Compound, Space group, System, Functional, Remark, Result
InGeTe3, No. 11, -, r²SCAN+D3(BJ)+SOC, -, computed E_gap 0.00 eV
Ga4AlPSb4, No. 160, "(11-20) face, film thickness 6.4 Å", HSE, -, conduction band minimum below the vacuum level 4.53 eV
In2Al4N5As, No. 156, "In-site Er (site 2 of 2), 1/8 substitution", MS-PBEl, doubtful: it includes the strain energy of another functional's geometry, ΔE_sub -3.17 eV
Sc6Pd2GaSn3, I4mm, -, r²SCAN, -, incompressibility 79 GPa
IrSbAs, No. 14, "(010) face, film thickness 9.5 Å", r²SCAN+D3(BJ)-ATM, -, electron work function 4.88 eV
sodium iodate, No. 62, "neutral Na vacancy, cell size N_atoms = 40", r²SCAN0, doubtful, computed largest energy gap near the Fermi level 3.505 eV
WCoGe2Si2, No. 123, -, HSE, -, density of states within about 0.4 eV of the Fermi energy 0.187 states/eV per atom
In3GaAsSb3, R3m, "(11-20) surface, 8.9 Å film", HSE, doubtful: it includes the strain energy of another functional's geometry, γ_surf 0.42 J m-2
Ni4ZnO5, -, "(001) thin film, ~7 Å slab cut parallel to {110} of the cubic parent structure, with Co occupying the outermost Ni sites", HSE, doubtful, computed E_gap 1.16 eV
Ca3Mg2Zn2, -, "(100) thin film, film thickness ~11 Å, plane indexed on the ordered lattice", HSE, -, density of states within about 0.2 eV of the Fermi energy 0.648 states/eV per atom
TaWS3Se, -, "S-site N (site 1 of 3) in a sheet, 1/18 substitution", r²SCAN, -, ΔE_sub 1.63 eV
BaO6Cl2, No. 43, -, HSE, -, computed E_gap 7.28 eV
MnPd4Zn3, No. 47, -, GGA-PBEsol, -, density of states within about 0.4 eV of the Fermi energy 0.280 states/eV per atom; spin polarisation of the electronic states near the Fermi level -20.55 %; G_Hill 61.43 GPa; Hill Young's modulus E_H 163.9 GPa; largest local spin magnetic moment μ_spin 3.955 μB; ν_VRH 0.334
rutile molybdenum dioxide, No. 136, "(110) face, film thickness 6.9 Å", HISS, -, computed E_gap 0.00 eV
A15 Mo3Ge, -, "Ge-site Ta, 1/8 substitution", r²SCAN+SOC, doubtful: it includes the strain energy of another functional's geometry, ΔE_sub 0.94 eV
Sr2Bi2O7, Imma, "Ti substituting for Bi (site 1 of 2), 1 in 8", r²SCAN+D3(BJ), -, computed largest energy gap near the Fermi level 1.020 eV; computed occupied-unoccupied gap 1.020 eV
ScBiS3, No. 11, -, PET-OMat-S (machine-learned potential), -, incompressibility 32 GPa
CdHg3Te4, No. 160, "(11-20) face, film thickness 9.2 Å", r²SCAN+D3(BJ)-ATM, "doubtful: the cells may differ in a second way, such as a distortion that only some of them made, so their differences needn't come from the stated change", valence band maximum below the vacuum level 5.23 eV
Sb2SSeTe, -, "neutral S vacancy (site 1 of 2) in a sheet, cell size N_atoms = 20", HSEsol, -, valence band maximum below the vacuum level 4.57 eV
BaScAuS3, No. 63, "(110) face, film thickness 11.3 Å", HISS, -, computed E_gap 2.82 eV
TiRhAl5, No. 123, "neutral Al vacancy (12-fold site), 28-atom supercell, referenced to the pure elements", mBEEF, doubtful: it includes the strain energy of another functional's geometry, E_f 1.73 eV
V3Fe, No. 223, "Fe-site Mn, 1/8 substitution", r²SCAN, -, ΔE_sub 0.10 eV
Cu2AlS3, No. 9, "Al-site Ga, 1/6 substitution", WC, -, density of states within about 0.4 eV of the Fermi energy 0.505 states/eV per atom
HfTaVC2, No. 160, -, r²SCAN+D3(BJ)-ATM, -, volume per atom 12.4 Å³ per atom